Simulation summary

Formula, Case, Method, Remark, Adsorption energy before reaction (negative if bound) [eV], Reaction energy (from the separated reactants to the separated products) [eV], "Reaction energy (from the separated reactants to the adsorbed products, before desorption) [eV]", Desorption energy of the gaseous product [eV]
"Si(100)-(2×1), with one OH and one H on each dimer, and every OH on the same side of the row", "reaction O-H* + SiMe3(NMe2) → O-SiMe3* + HNMe2 (first ligand exchange), 1.18 nm² cell", r2SCAN+rVV10, not checked against measurements, -0.82, -0.95, -1.27, 0.32